formula; space group; system; method; remark; result
an O vacancy near the interface of SiO2 on GaN(1-100); -; 2.3 Å into the amorphous SiO2 from interface 1, at a site bonded to 2 Si, Fermi level at the VBM of GaN, against O2 molecules; hybrid DFT (HSE06); "one site in one model; not checked against measurements"; "defect formation energy in charge state +2 2.60 eV; defect formation energy in charge state +1 4.50 eV; defect formation energy in charge state 0 5.42 eV"
amorphous multicomponent oxide with In, Ga and Zn cations in a mole ratio of 2:1:3; -; "O atom (neighbours Zn at 2.08 Å (which has 4 O), In at 2.11 Å (4 O), In at 2.11 Å (5 O), In at 2.35 Å (6 O); 1.98 Å from the defect) at an O vacancy (charge +2; the missing O was bonded to 2 In and 2 Zn; nearest metals Zn at 2.1 Å, In at 2.3 Å, In at 2.3 Å, Zn at 2.4 Å and Zn at 3.5 Å)"; DFT (r2SCAN); "not checked against measurements; a learned potential made the glass; without the cell's charged background, about 0.2 eV higher per unit of positive charge; with the core hole its sign may differ"; "initial-state O 1s core-level shift (CLS) from the mean O binding energy in the defect-free film 0.20 eV; initial-state chemical shift of the O 1s XPS binding energy from the same atom's defect-free value 0.59 eV"
gas-phase protonolysis TS for SiCl2(OCH3)2 + CH3OH → SiCl(OCH3)3 + HCl; -; on the singlet surface; ωB97X-D3(BJ); -; "d(H–Cl) of the forming bond 1.93 angstrom; Mayer bond order (MBO) of the H–Cl bond being formed 0.20"
GaN (gallium nitride); -; Sn_Ga–Fe_Ga pair, charge 0, spin 2, about Cs symmetry, nucleus: Ga with 4 N at 1.91 to 1.98 Å, 3.27 Å from the atom with the most spin, mean of 2 alike; hybrid DFT (HSE06); -; "CQ(⁶⁹Ga) 18.2 MHz; quadrupolar asymmetry parameter ηQ 0.59; spin-up minus spin-down electron count in the atom's Voronoi cell 0.006 electrons; s-orbital spin population in the atom's PAW sphere 0.002 electrons; l = 1 component of the spin population in the atom's PAW sphere 0.002 electrons; d contribution to the site's PAW-sphere spin magnetisation 0.002 electrons"
amorphous In-Ga-Zn oxide (In:Ga:Zn = 1:4:1); -; "O atom (bonded to 2 In and 2 Ga; to 1 In and 2 Ga without the defect; 3.41 Å from the defect) at an O vacancy holding one H (charge -1; as H on metal; the missing O was bonded to 1 In, 2 Ga and 1 Zn; nearest metals Zn at 2.1 Å, In at 2.2 Å, Ga at 2.2 Å, Ga at 2.8 Å and Zn at 3.1 Å)"; HSE06 on r²SCAN geometries; "such values missed their lab check; a learned potential made the glass; it may ionize in a larger cell; metals trap two of the electrons, and in HSE06 such forms are almost never as stable as charge +1"; oxygen-17 quadrupolar coupling C_Q 3.77 MHz
a-InGaZnO4 terminated by OH at an areal density of 6.9 nm⁻²; -; "band of the C-C stretch of CH3 bonded to C (mixed with the O-C stretch of CH bonded to two C and O; the lower in wavenumber of 2 such; one mode per cell) at the reacting site after the step O-AlMe(OiPr)* + H2O → O-Al(OH)(OiPr)* + CH4 (earlier: AlMe2(OiPr) monomer binds at O-H and loses Me as CH4), A_cell = 1.2 nm²"; rev-vdW-DF2; "one small patch, and a learned potential made the glass; the product may have lower forms"; mean bond distance of the stretching bonds 1.521 angstrom
hydroxylated m-HfO2(-111) (2.3 terminal OH nm⁻², 2.3 bridging OH nm⁻²); -; reaction O-H* + NbCl5 → O-NbCl4* + HCl (first ligand exchange), lateral cell size 1.31 nm²; HSE06-D3(BJ)//r²SCAN+rVV10; -; "calculated gap between the highest occupied and lowest unoccupied levels of the unreacted thin slab (surface states included) 5.93 eV; vacuum-aligned highest occupied eigenvalue of the initial slab -7.75 eV; lowest unoccupied energy level of the starting slab with respect to vacuum -1.82 eV"
MgO (magnesium oxide); -; Ga_Mg, total spin moment of 0 μB in the +1 charge state and 1 μB in the 0 charge state; DFT (r2SCAN); one charge is never the lowest (negative U); "ΔQ (+1/0) 1.57 amu^½ Å; max. atomic displacement, +1/0 0.15 angstrom"
bare RuAl(110); -; ordered monolayer of the alcohol C12H26O (R-OH → RO* + ½ H2, R = dodecyl), 3.19 molecules per nm², 2 per cell; rev-vdW-DF2; "this kind of calculation missed its lab check; r2SCAN+rVV10's magnetism here may be an artefact"; height of the monolayer's topmost atom above that of the uncoated surface, excluding hydrogen atoms 10.5 angstrom
Mo3Al; Pm-3n; P trapped at a vacancy of Mo; PBEsol on rescaled r²SCAN geometries; not checked against measurements; "log10 of the vacancy concentration per host atom required to trap 50% of the P at 100 °C -94.0; log10 of the vacancy concentration per host atom required to trap 50% of the P at 400 °C -52.5; log10 of the vacancy concentration per host atom required to trap 50% of the P at 800 °C -33.2"
missing O atom with H added, near the boundary of amorphous ZrO2 on amorphous Al2O3; -; z = 0.1 Å into amorphous Al2O3, with z = 0 at interface 1; hybrid DFT (HSE06); "one site in one model; the passivant doesn't stay bonded at the defect; includes a wider rearrangement of the stack; its depth differs with its charge; this method missed its lab check"; thermodynamic transition level ε(+3/+1) relative to the valence band maximum of amorphous ZrO2 3.39 eV
Si27C18O45H54 model of porous organosilicate glass (SiCOH) with two methyls for every three silicon atoms; -; reaction Si-O + CH3OH → Si-OCH3 + H-O of one molecule with one Si-O bond, on average for 3 bonds taken as representative; PBE0-D3(BJ) on r²SCAN+rVV10 geometries; "barely checked against measurements; the glass is a bond-switching model; probably about 0.2 eV too low, to judge by coupled cluster on molecules"; "barrier height ΔE‡ relative to the infinitely separated molecule and glass 1.41 eV; activation barrier ΔE‡ referenced to the molecule's most stable precursor state at the bond 1.83 eV"